Computed values

When the gas-phase dissociative ionization e⁻ + SiMeCl3 → SiMeCl2⁺ + Cl + 2 e⁻ is calculated with ωB97M-V//ωB97X-D3(BJ) (remark: not checked against measurements), the thermodynamic energy threshold E_thr at 0 K is 12.01 eV. We ran r²SCAN+rVV10 on the reaction Be (adatom) + In (top layer) → Be (top layer) + In (adatom) (incorporation of an adatom) on clean (110) InP (1.47 nm² surface cell) (remark: its k-points omit Γ, so the gap may be too wide) and found that its highest occupied level of the slab (with Be as an adatom, relative to vacuum) is -5.25 eV, its lowest unoccupied level of the slab (with Be as an adatom, relative to vacuum) is -3.58 eV, its highest occupied level of the slab (with Be in the top layer, and the In atom that it displaced as an adatom nearby, relative to vacuum) is -5.26 eV and its lowest unoccupied level of the slab (with Be in the top layer, and the In atom that it displaced as an adatom nearby, relative to vacuum) is -3.59 eV. We ran r²SCAN+rVV10 on CF2 adsorbed on hydroxylated β-Ga2O3(010), with 5.8 terminal OH and 5.8 bridging OH per nm² (coverage 0.73 per nm², intact) (remark: at best metastable, as a reacted form is lower in r2SCAN+rVV10; a bond of the surface opens) and found that its surface deformation energy is 3.77 eV, its E_def(adsorbate) is 0.61 eV, its interaction energy of the deformed adsorbate and surface is -6.19 eV, its change in nonlocal dispersion energy on adsorption is -0.21 eV, its ΔE_ZPE on adsorption is 0.11 eV and its harmonic wavenumber of the highest-frequency adsorbate mode is 1287 cm^-1. When the Σ19 (331)[1-10] symmetric tilt grain boundary in fcc Al is calculated with PBEsol + Landauer transport (remark: the same calculation in r2SCAN missed its lab check), the area-normalized resistance is 0.339 fΩ m², the mean electron reflection probability is 33.0 % and the conductance per area from the Landauer formula is 0.9751 ×10¹⁵ S/m². We ran TASK on r²SCAN geometries on In2O3 (Ia-3) doped on In sites at an atomic ratio W/(W + In) = 6.25% (1.9×10²¹ cm⁻³) (r2SCAN cell dimensions of the dopant-free crystal, periodic neutral dopants on 6-coordinate sites with O ligands, local point group 2, spin-orbit effects excluded) (remark: not checked against measurements; another form is close in energy, and other methods may prefer it) and found that its magnetic moment per impurity atom is 2.07 μ_B, its spin magnetic moment at the W site is 1.66 μ_B and its mag. moment on the atoms bonded to W is -0.10 μ_B. When a C atom (in C4H13N2Zr; bonded to 3 H and N; C-N 1.45 Å; one of 3 alike) of the adsorbed product of the step O-Zr(NMe2)3* → O-ZrH(NMe2)2* + MeN=CH2 (earlier: Zr(NMe2)4 binds at O-H and loses NMe2 as HNMe2) on (101) surface of α-cristobalite SiO2 with a single-silanol density of 4.9 nm⁻² (0.61 nm⁻² coverage) is calculated with HSE06 ΔSCF on r²SCAN+rVV10 geometries (remark: not checked against measurements; the product may have lower forms), the C 1s core-electron binding energy shift (ΔCEBE) from C attached to 3 H and one N in gaseous Zr(N(CH3)2)4 is -0.13 eV. When the reaction Ru(C2H5)Cp(CO)2* → Ru(cyclo[CCHCHCHCH])(C2H5)(CO)2* + H* on Ru(0001) precovered with 5.0 C2H5 per nm² (1.59 nm² surface supercell) is calculated with RPBE//rev-vdW-DF2 (remark: the layer rearranges into a higher form than its reference, and a lower one may exist; the search may have missed a lower arrangement of the layer), the ETS relative to the gas-phase reactant is 3.45 eV. When Si–O bond cleavage in SiF3-OSiH3 (SiO2 cluster model) by HO2⁻ in aqueous solution with the anion's O–O bond left intact (associative attack at 1 molar etchant, with 3 more water molecules included explicitly) is calculated with LC-ωPBE-D3(BJ)/SMD//B3LYP-D4 (remark: this method missed its lab check), the Δ‡G at 25 °C (greatest increase from the reactants or any preceding local minimum, counting those off the path) is 56.7 kJ/mol and the log10 of the pseudo-first-order Eyring rate constant per bond in s⁻¹ at 25 °C and 1 mol/L etchant is 2.9. When the reaction Y-O + HF → Y-F + H-O of one molecule with one Y-O bond in Y2Si2O7 with an amorphous structure (at one 2.26 Å bond picked for a low transition state and for a low product, with the attacked Y bonded to 8 O, and the leaving O to 1 Si and 2 Y at angles of 98° and 141° to the bond) is calculated with PBE0-D3(BJ) on r²SCAN+rVV10 geometries (remark: the same calculation in r2SCAN+rVV10 missed its lab check on reaction energies; a learned potential made the glass; other bonds change too; the search is unsure in glasses with a metal; the molecule falls apart with no barrier; the attacked bond doesn't fully break), the reaction energy relative to the gas-phase molecule and the pristine glass (negative = exothermic) is -2.23 eV. We ran DFT (PBEsol) on polar orthorhombic (Pca21) HfO2 with Nd on 6.25% of the cation sites and compensating vacancies on 1.56% of the O sites ((111) film at +2% biaxial strain, one quasi-random Hf30Nd2O63 cell, single domain, axis 1 the long one and 3 along the polarization as counted from fluorite) (remark: not checked against measurements) and found that its e33 piezoelectric coefficient is -1.59 C/m², its e31 piezoelectric coefficient is -2.70 C/m², its e32 piezoelectric coefficient is -1.92 C/m², its e15 piezoelectric coefficient is -0.47 C/m² and its e24 piezoelectric coefficient is 0.65 C/m². When the product complex (PC) for the ligand exchange B(CH3)3(g) + BH3(g) → BH(CH3)2(g) + BH2CH3(g) (multiplicity = 1) is calculated with ωB97M-V//ωB97X-D3(BJ) (remark: not checked against measurements), the ΔH(298 K) relative to separated reactants is -118.8 kJ/mol. We ran r²SCAN+rVV10 on an isolated Si adatom on the clean (010) surface of NiSi (space group Pnma, shortest axis b) (remark: this method missed its lab check on barriers; the thin slab distorts; the surface is metastable, as it has a lower form) and found that its hopping barrier along the easiest diffusion direction is 1.050 eV and its hopping barrier in the direction with the second-lowest diffusion barrier is 1.342 eV. When the initial uptake of tetrakis(ethylmethylamido)hafnium with no inhibitor on Si(100)-(2×1):H with one H per dimer atom versus amorphous SiO2 with 4.1 OH nm⁻² (precursor partial pressure 10 Pa) is calculated with transition-state theory on rev-vdW-DF2//r²SCAN+rVV10 (no better than guessing on published processes) (remark: this method missed its lab check on sticking probabilities; first steps on ideal surfaces, not a film's selectivity; one patch of a glass that a learned potential made; the slab has a lower form; this approach missed its lab check on selectivity; uptake on SiO2 may be too high), the log10 of the ratio of the uptake rate on H-terminated Si to that on SiO2 at 150 °C is -7.4, the log10 of the ratio of the uptake rate on H-terminated Si to that on SiO2 at 250 °C is -7.6 and the log10 of the ratio of the uptake rate on H-terminated Si to that on SiO2 at 350 °C is -7.8. When gaseous MoO(NMe2)2 (name: bis(dimethylamido)oxomolybdenum) is calculated with ωB97M-V//ωB97X-D3(BJ), the electronic energy difference (triplet minus singlet) is 0.24 eV. We ran PBE0-D3(BJ)/SMD//B3LYP-D4 with 12 explicit outer waters on the aqueous ligand substitution [HfCl4(H2O)2] + Cl⁻ → [HfCl5(H2O)]⁻ + H2O (remark: the same calculation in ωB97M-V/SMD missed its lab check; the method's mean absolute error on like measurements is 2.2 log units) and found that its log10 of the complex formation constant at 25 °C is -3.7. We ran r²SCAN with spin–orbit coupling + Boltzmann transport with a constant relaxation time on CaGeNi [P4/nmm] (structure optimized with r2SCAN) (remark: the same calculation in r2SCAN missed its lab check on Hall coefficients for a constant mean free path; so anisotropic that a polycrystal's value can lie far from the mean) and found that its ordinary low-field Hall coefficient RH for B ∥ a at 295 K (negative for electrons) is 1.79 ×10⁻¹⁰ m³/C, its RH (ordinary, B → 0, B ∥ c, T = 295 K, negative if electron-like) is 1.79 ×10⁻¹⁰ m³/C and its ordinary Hall coefficient R0 in the weak-field limit at 295 K, averaged over directions (negative for electron-like carriers) is 1.79 ×10⁻¹⁰ m³/C. We ran r²SCAN+rVV10 on the reaction Hf* + 4 F* + Al(CH3)3(g) → Hf vacancy + HfF3(CH3)(g) + AlF(CH3)2(g) at a top Hf atom (originally bonded to already come out onto the surface, 6.3 Å from its site, and has 6 F) on fluorinated monoclinic HfO2(-111), with 18.3 F per nm² (in a rebuilt form of the surface, 1.31 nm² cell) (remark: this method missed its lab check on which materials etch; the surface has many rebuilt forms, and lower ones may exist; the surface is metastable, as it has a lower form) and found that its total reaction energy per atom removed is 2.96 eV. When the surface reaction SiF2* → SiF* + F* on the Si-terminated PtSi(011) surface (axes b < a < c) is calculated with harmonic transition-state theory on r²SCAN+rVV10//rev-vdW-DF2 (remark: the same calculation in rev-vdW-DF2 missed its lab check on barriers), the log₁₀ of the forward rate constant kf (s⁻¹) at 200 °C is 5.1, the log₁₀ of the forward rate constant kf (s⁻¹) at 300 °C is 6.4, the log₁₀ of the forward rate constant kf (s⁻¹) at 400 °C is 7.3, the log10(k_rev/s⁻¹) at 300 °C, per site at unit coverages is 3.1 and the log10 of the probability of reaction per surface impingement from the gas at 300 °C is 0.0. When an isolated neutral Br–Hg atom pair (lowest-lying state found, classical elastic scattering, repulsive part of the interaction, Hg initially at rest, vs. Br lab kinetic energy) is calculated with scalar-relativistic r²SCAN (remark: not checked against measurements), the Sn at 140 eV is 290 eV Å², the Sn at 420 eV is 567 eV Å², the Sn at 1398 eV is 1080 eV Å² and the Sn at 4195 eV is 1780 eV Å². When an H atom (of a hydroxyl; nearest O at 0.968 and 2.22 Å; its O has Zn at 2.05 Å (which has 4 O), Zn at 2.09 Å (4 O), Zn at 2.13 Å (5 O)) at interstitial H (charge +1; as a hydroxyl; nearest metals Zn at 2.3 Å, Zn at 2.4 Å, Zn at 2.5 Å, Zn at 2.6 Å and Zn at 2.7 Å) in amorphous In-Zn oxide (In:Zn = 1:3) is calculated with LAK on r²SCAN geometries (remark: such values missed their lab check, which had only other elements; a learned potential made the glass), the electric quadrupole coupling constant C_Q of the ²H nucleus is 0.296 MHz and the asymmetry ηQ of the quadrupole coupling tensor is 0.01. When an O atom (bonded to 2 In, 1 Ga and 1 Zn at 2.02 to 2.27 Å) in glassy InGaZnO4 (pristine, quenched model 7) is calculated with LAK on r²SCAN geometries (remark: such values missed their lab check; a learned potential made the glass), the ¹⁷O C_Q is 2.66 MHz. When the gas-phase reaction [Ba(NMe2)2]2 → 2 Ba(NMe2)2 is calculated with a collision-limit estimate on CCSD(T)//PBE0-D3(BJ) (remark: not checked against measurements), the upper bound on log10(k∞/s⁻¹) at 200 °C is -5.6, the upper bound on log10(k∞/s⁻¹) at 300 °C is -1.3 and the upper bound on log10(k∞/s⁻¹) at 400 °C is 1.7. When PTi [P63/mmc] is calculated with optB88-vdW//rev-vdW-DF2 (remark: not checked against measurements), the ΔEf (from solid Ti and black phosphorus) is -1.24 eV atom⁻¹. We ran scalar-relativistic ωB97M-V on an isolated pair of neutral Ne and I atoms (lowest electronic state found, head-on collision, by centre-of-mass energy) (remark: not checked against measurements) and found that its r_min at 1000 eV is 0.505 angstrom and its r_min at 3000 eV is 0.3356 angstrom. We ran PBEsol (partly with r²SCAN force constants) + T-matrix and Boltzmann transport on B on the P site (BP) in B3 AlP (defect charge -2, carrier-phonon scattering not included) (remark: the same calculation in r2SCAN missed its lab check on dopants that give free carriers; the defect's scattering is probably a little low) and found that its defect density required to reduce the lattice thermal conductivity by 10% at 300 K is 4.2e+19 per cm³ and its defect density required to reduce the lattice thermal conductivity by 50% at 300 K is 7.1e+20 per cm³. We ran HSE06-D3(BJ)//r²SCAN+rVV10 on the reaction O-H* + MoCl5 → O-MoCl4* + HCl at a full inhibitor layer of CF3COOH (bound by CF3COOH + OH* → C2O2F3* + H2O; 3.6 per nm²) on amorphous Al2O3 film surface with an areal OH density of 7.2/nm² (1.11 nm² surface unit cell) (remark: not checked against measurements; one patch of a glass that a learned potential made; the slab has a lower form) and found that its ΔETS (vs. separated reactants) is 1.36 eV, its transition-state energy relative to the adsorbed state is 2.12 eV, its ΔE‡ shift of the TS level by the inhibitor (inhibited − uninhibited, best site on each) is 2.81 eV, its reaction energy from the separated reactants to the adsorbed products is 0.27 eV and its ΔEr for non-interacting reactants going to non-interacting products is 0.31 eV. We ran r²SCAN+rVV10 on wurtzite AlN with 16.7% Lu on the cation sublattice (ε = +1% (biaxial), (0001) film, Al40Lu8N48 SQS supercell, collective wurtzite-to-wurtzite inversion via the layered-hexagonal geometry) (remark: not checked against measurements) and found that its activation barrier for ferroelectric switching is 312.9 meV per formula unit, its energy offset of the reversed-polarization state from the starting state, without dopant migration is 2.4 meV per formula unit and its half the switched polarization along c is 116.5 μC cm⁻². When tetragonal P42/nmc ZrO2 co-doped with La on 3.12% of cation sites and F on 1.56% of anion sites (cell and ions relaxed to zero stress, single Zr31LaO63F SQS cell) is calculated with r²SCAN+rVV10 (remark: this method missed its lab check), the total energy difference with respect to the polar Pca2_1 polymorph is 26.8 meV per formula unit. When the gas-phase reaction HfCp2Cl2 → HfCpCl2 + Cp is calculated with a collision-limit estimate on r²SCAN-D4//PBE0-D3(BJ) (remark: not checked against measurements), the upper bound on log10(k∞/s⁻¹) at 200 °C is -18.4, the upper bound on log10(k∞/s⁻¹) at 300 °C is -11.6 and the upper bound on log10(k∞/s⁻¹) at 400 °C is -6.9. When Al/Co-terminated CoAl(110) with adsorbed CH3N(CH3)CH2CN(CH2)CH3 is calculated with rev-vdW-DF2, the minimum adsorbate–surface C–Co distance is 1.87 angstrom, the minimum adsorbate–surface N–Co distance is 2.19 angstrom, the longest C-N bond length in the adsorbate is 1.49 angstrom and the C-C bond length of the adsorbed species is 1.52 angstrom. We ran r²SCAN-D4//ωB97X-D3(BJ) on the gas-phase dissociation ScH(OMe)2 → ScH(OMe) + OCH3 (remark: not checked against measurements) and found that its bond cleavage energy at 0 K is 4.86 eV. We ran PBEsol on HSE06 geometries on the Ni interstitial (Ni_{i}) in 4H-CSi [P63mc] (4H phase, +1 charge state, spin-1/2 state, near-Cs symmetry) and found that its total spin population on the C atoms is 0.61 electrons, its total spin population on the Ni atoms is 0.29 electrons and its total spin population on the Si atoms is 0.09 electrons.